{"compound": "CuAl2-type In₂Ag", "system": "point defect Al_In, 1 out of 16", "method": "r²SCAN", "a-axis lattice constant [angstrom]": 6.795, "unit-cell parameter c [angstrom]": 5.770, "doped-site bond distance d_avg, averaged over the 15 nearest neighbours [angstrom]": 3.323, "relative change in volume per atom [%]": -1.453}
{"compound": "Ag₂Mg₉Sr", "space_group": "P6/mmm", "system": "point defect In_Ag, 1 out of 12", "method": "r²SCAN", "a-axis lattice constant [angstrom]": 9.684, "unit-cell parameter c [angstrom]": 3.504, "doped-site bond distance d_avg, averaged over the 9 nearest neighbours [angstrom]": 2.977, "relative change in volume per atom [%]": 0.303}
{"compound": "V₉Se₈", "space_group": "P1", "method": "r²SCAN", "a-axis lattice constant [angstrom]": 6.699, "unit-cell parameter b [angstrom]": 6.759, "unit-cell parameter c [angstrom]": 6.795}
{"compound": "RuMgCa₂O₆", "space_group": "C2/m", "method": "r²SCAN", "a-axis lattice constant [angstrom]": 9.356, "unit-cell parameter b [angstrom]": 5.443, "unit-cell parameter c [angstrom]": 5.476}
{"compound": "Ru₂MgB₂", "space_group": "P4/mbm", "system": "point defect Co_Ru, 1 out of 12", "method": "r²SCAN", "a-axis lattice constant [angstrom]": 6.059, "unit-cell parameter c [angstrom]": 2.861, "doped-site bond distance d_avg, averaged over the 6 nearest neighbours [angstrom]": 2.213, "relative change in volume per atom [%]": -0.794}
{"compound": "γ′-trinickel aluminide", "system": "point defect Cu_Ni, 1 out of 24", "method": "r²SCAN", "a-axis lattice constant [angstrom]": 3.530, "doped-site bond distance d_avg, averaged over the 12 nearest neighbours [angstrom]": 2.510, "relative change in volume per atom [%]": 0.286}
{"compound": "SrRhGe3", "space_group": "I4mm", "method": "r²SCAN", "a-axis lattice constant [angstrom]": 4.459, "unit-cell parameter c [angstrom]": 10.13}
{"compound": "Hf₂CN", "space_group": "R3m", "system": "point defect Si_C, 1 out of 7", "method": "r²SCAN", "a-axis lattice constant [angstrom]": 3.547, "unit-cell parameter c [angstrom]": 17.26, "doped-site bond distance d_avg, averaged over the 4 nearest neighbours [angstrom]": 2.508, "relative change in volume per atom [%]": 3.379}
{"compound": "CdPd₅P", "space_group": "P4/mmm", "system": "point defect As_P, 1 out of 4", "method": "r²SCAN", "a-axis lattice constant [angstrom]": 3.954, "unit-cell parameter c [angstrom]": 7.004, "doped-site bond distance d_avg, averaged over the 8 nearest neighbours [angstrom]": 2.475, "relative change in volume per atom [%]": 1.092}
{"compound": "cadmium selenide", "space_group": "R3m", "method": "r²SCAN", "a-axis lattice constant [angstrom]": 4.339, "unit-cell parameter c [angstrom]": 31.86}
{"compound": "FeRu₅Sc₆", "space_group": "C2/m", "system": "point defect Pd_Ru (site 1 of 3), 1 out of 10", "method": "r²SCAN", "remark": "doubtful: the cells may be in different spin or electronic states, so their differences needn't come from the stated change", "a-axis lattice constant [angstrom]": 7.894, "unit-cell parameter b [angstrom]": 13.61, "unit-cell parameter c [angstrom]": 4.507}
{"compound": "Ga₂Zn₂Mn₃", "space_group": "C2/m", "method": "GGA-PBEsol", "a-axis lattice constant [angstrom]": 8.995, "unit-cell parameter b [angstrom]": 3.498, "unit-cell parameter c [angstrom]": 5.874, "ρ [g/cm³]": 7.857, "average nearest-neighbor distance ⟨d_NN⟩ [angstrom]": 2.536, "conventional-cell β [degrees]": 95.84}
{"compound": "InTi₂N", "space_group": "P6₃/mmc", "system": "point defect Nb_Ti, 1 out of 16", "method": "r²SCAN", "a-axis lattice constant [angstrom]": 3.074, "unit-cell parameter c [angstrom]": 14.09, "doped-site bond distance d_avg, averaged over the 3 nearest neighbours [angstrom]": 2.177, "relative change in volume per atom [%]": 0.411}
{"compound": "Mo₃Ni₂O₈", "space_group": "P6₃mc", "system": "point defect Bi_Ni (6-fold site), 1 out of 4", "method": "GGA-PBEsol", "remark": "doubtful: the cells may differ in a second way, such as a distortion that only some of them made, so their differences needn't come from the stated change", "a-axis lattice constant [angstrom]": 5.719, "unit-cell parameter c [angstrom]": 10.55, "doped-site bond distance d_avg, averaged over the 6 nearest neighbours [angstrom]": 2.366, "relative change in volume per atom [%]": 8.197}
{"compound": "SnCdCu₂Te₄", "space_group": "I-42m", "system": "point defect Mn_Cu, Mn doping level: 10%", "method": "r²SCAN", "a-axis lattice constant [angstrom]": 6.285, "unit-cell parameter c [angstrom]": 12.45, "doped-site bond distance d_avg, averaged over the 4 nearest neighbours [angstrom]": 2.729, "relative change in volume per atom [%]": 1.649}
{"compound": "RuNiBaGe₂", "space_group": "I-4m2", "system": "point defect Fe_Ru, 1 out of 5", "method": "r²SCAN", "a-axis lattice constant [angstrom]": 4.043, "unit-cell parameter c [angstrom]": 12.62, "doped-site bond distance d_avg, averaged over the 4 nearest neighbours [angstrom]": 2.301, "relative change in volume per atom [%]": -0.971}